According to transition-state theory on rev-vdW-DF2//r2SCAN+rVV10, Mo(CO)6 adsorbed on a full inhibitor layer of bis(dimethylamino)dimethylsilane (bound by SiMe2(NMe2)2 + H* → SiC4H12N* + C2H7N; 2.1 per nm²), less one molecule per cell, on amorphous SiO2 with 4.1 OH/nm² (in-plane cell area 1.45 nm²) (remark: not checked against measurements; one patch of a glass that a learned potential made; the reference layer relaxed to a lower form; the slab has a lower form; with estimated vibrations) has a molecular desorption activation energy from the local Arrhenius slope at 250 °C of 0.38 eV, a log10 of the rate constant for non-dissociative desorption in s⁻¹ at 150 °C of 11.8 and a log10 of the rate constant for non-dissociative desorption in s⁻¹ at 250 °C of 12.7.
At the CCSD(T)//ωB97X-D3(BJ) level, gaseous VO2Br (name: bromodioxovanadium) (remark: not checked against measurements) shows an IE_v of 11.10 eV, an adiabatic ionisation energy of 10.64 eV and an EA_adiab of 2.89 eV.
At the ωB97X-D3(BJ) level, H + HfI4 → HI + HfI3 (abstraction, gas phase) shows a transition-state entropy at 298 K and 1 bar (relative to the separated reactants, doublet path) of -63.1 J/(mol K) and a zero-point contribution to the transition-state enthalpy (relative to the separated reactants, doublet path) of 12.0 kJ/mol.
According to RPBE, a Mo monomer on bare ZrN(100) (remark: the same calculation in r2SCAN+rVV10 missed its lab check on barriers; the program warned about an electronic state) has a lowest hopping diffusion barrier of 1.320 eV.